Simulation summary

Ba2Mn3O18Se6 in P21/c, no. 14
functional: r2SCAN+U
nearest neighbours (Se–O): 1.68 Å
nearest neighbours (Mn–O): 1.90 Å
nearest neighbours (Ba–O): 2.74 Å

BaO3Sn in R-3m, no. 166
functional: r²SCAN
nearest neighbours (Sn–O): 2.01 Å
nearest neighbours (Ba–O): 2.96 Å

AlCoY in Pnma, no. 62
functional: r²SCAN
nearest neighbours (Co–Al): 2.46 Å
nearest neighbours (Y–Co): 2.83 Å

AlIr2W in P4/mmm, no. 123
functional: r²SCAN
nearest neighbours (Ir–Al): 2.58 Å
nearest neighbours (Ir–W): 2.75 Å